First-principles data

(0001)-oriented CuNiO₃ surface (R3c) by r²SCAN (remark: may be polar) → surface formation energy 1.18 J m⁻²
(32̄1̄2)-oriented Sr₇Sn(BO₃)₆ surface (R3̄) by r²SCAN → surface formation energy 0.80 J m⁻²
(111)-oriented HfTaCo₂ surface (Fm3̄m) by r²SCAN → surface formation energy 2.74 J m⁻²
(221)-oriented GeI₂ surface (Fd3̄m) by r²SCAN → surface formation energy 0.11 J m⁻²